First-principles data

HISS run on regular near-interface Zr-O bond for (100)-oriented orthorhombic Hf0.5Zr0.5O2 on amorphous SiO2, 0.6 Å into the orthorhombic Hf0.5Zr0.5O2 from interface 1, total charge 0, reaction: Zr-O + H2 → Zr-H + H-O (remark: one path at one site in one model; not checked against measurements) finished: EIS − E(site⁰) − E(H2, gas) = 0.15 eV, TS energy referenced to the separated reactants, neutral site and gas-phase H2 = 1.73 eV, EFS relative to neutral site + H2(g) = 0.79 eV
DFT-HSE06 run on interface-adjacent O vacancy for o-HfO2(100) on a-SiO2, 3.0 Å into the orthorhombic HfO2 from interface 1, total charge 0, reaction: among the atoms of the O vacancy + H2, a step that breaks Hf-H and forms Hf-H and Hf-H (remark: one path at one site in one model; the start was held apart, and is no minimum; not checked against measurements) finished: EIS − E(site⁰) − E(H2, gas) = -0.40 eV
HISS run on a regular Si-O bond near the interface of SiO2 on 4H-SiC(11-20), 0.2 Å into the 4H-SiC from interface 1, total charge 0, reaction: Si-O + H2 → Si-H + H-O (remark: one path at one site in one model; not checked against measurements) finished: EIS − E(site⁰) − E(H2, gas) = 0.07 eV, TS energy referenced to the separated reactants, neutral site and gas-phase H2 = 3.35 eV, EFS relative to neutral site + H2(g) = 1.79 eV
HISS run on a regular Al-O bond near the interface of Al2O3 on As-terminated In0.5Ga0.5As(001), 1.7 Å into the amorphous Al2O3 from interface 1, the upper As-terminated (001) face of In0.5Ga0.5As against Al2O3, total charge 0, reaction: Al-O + H2 → Al-H + H-O (remark: one path at one site in one model; may include a change elsewhere in the stack; not checked against measurements) finished: EIS − E(site⁰) − E(H2, gas) = 0.70 eV, TS energy referenced to the separated reactants, neutral site and gas-phase H2 = 1.82 eV, EFS relative to neutral site + H2(g) = 0.00 eV